Simulation summary

At the N12 level, LaGa3Al4 (space group P4/mmm) shows a mean density of states in a window of roughly ±0.2 eV centred on E_F of 0.446 states/eV per atom.

According to DFT (LDA), RhBiSe (space group P213) has a calculated band gap E_g of 0.23 eV.

According to DFT (LDA), niobium monotelluride (space group P-6m2) has a calculated band gap E_g of 0.00 eV.

According to DFT (PBEsol), zinc germanate (space group Cmc21) has a formation energy from the elements of -1.50 eV/atom.

At the r2SCAN+D3(BJ)-ATM level, KTlAgTaSe4 (space group I222) shows an electron effective mass of 0.82 mₑ.

According to AM05, Sc5Te (space group P4/mmm) (remark: doubtful: it includes the strain energy of another functional's geometry) has a formation energy from the elements of -0.36 eV/atom.

According to DFT (PBEsol), Sr2PtRh3 (space group R-3m) has a bulk modulus B_0 of 129 GPa.

According to DFT (r2SCAN), In3Ga3Sb2P4 (space group Cm) (under biaxial strain of +1.6% in the (001) plane) has a volume of 26.0 Å³ per atom.

According to mBEEF, HfNbCu (space group P4/nmm) has a calculated band gap E_g of 0.00 eV.

At the DFT (LDA) level, Ga3AsSb2 (space group P3m1) (external pressure of 4 GPa) shows a mean density of states in a window of roughly ±0.2 eV centred on E_F of 0.028 states/eV per atom.

At the vdW-DF-C09 level, Zr3WN4 (space group Pmm2) shows a mean density of states in a window of roughly ±0.2 eV centred on E_F of 0.389 states/eV per atom.

At the rVV10 level, LaFBrI (space group R3m) (remark: without LO-TO splitting) shows a maximum zone-center phonon frequency (no LO-TO splitting) of 282 cm⁻¹.

At the GLLB-SC level, GeSi7 (space group Cm) shows a calculated E_g^dir of 1.296 eV.

At the DFT (LDA) level, CsInBr2 (space group R-3m) shows a volume of 38.3 Å³ per atom.

At the PBEsol+DMFT level, ZrPtCoZn (space group I-4m2) shows a largest screened d-shell local moment in the paramagnetic phase of 0.809 μB, a max. d-shell μ_inst of 1.552 μB and a m*/m_band of 2.414.

At the DFT (LDA) level, MgAg2Cu (space group I4/mmm) (under biaxial strain of -1.2% in the (110) plane) shows a mean density of states in a window of roughly ±0.2 eV centred on E_F of 0.286 states/eV per atom, an average Fermi velocity of 12.11 10⁵ m/s, a ΔE vs. the undeformed cell of 2.182 meV atom⁻¹ and a mean in-plane stress σ_∥ (positive = tensile) of -1.936 GPa.

According to DFT (LDA), HfZrS3Se (space group Cm) (remark: doubtful) has an electron effective mass of 0.58 mₑ.

At the revTPSS level, LaRu2Sb2 (space group I4/mmm) shows a volume of 21.5 Å³ per atom.

According to r2SCAN+D3(BJ), TiSnPt2S7Te (space group Cm) has an electron effective mass of 0.37 mₑ.

According to MACE-MPA-0 (machine-learned potential), Ba2AgCuAs2 (space group P-6m2) (remark: without LO-TO splitting) has a maximum zone-center phonon frequency (no LO-TO splitting) of 177 cm⁻¹.

According to DFT (r2SCAN), CuSnSb (space group P3m1) has a lowest zone-center optical phonon frequency (negative if imaginary) of 92.08 cm⁻¹.

According to DFT (r2SCAN), SnGe12Si3 (space group P3m1) (-3% biaxial strain in the (0001) plane) has a cell length a of 3.889 Å, a c-axis length of 26.67 Å, a D_calc of 5.109 g/cm^3, an average nearest-neighbour interatomic distance of 2.407 Å, a minimum distance from Si to its nearest neighbors of 2.384 Å and a longest Si bond length in the first coordination shell of 2.412 Å.

At the evGW@r2SCAN level, SrZnSi2N4 (space group I-4) shows a calculated band gap E_g of 3.62 eV.

At the hybrid DFT (HSE06) level, Ga5P2As2Sb (space group R3m) (external pressure of 6 GPa) shows a calculated E_g^dir of 0.795 eV.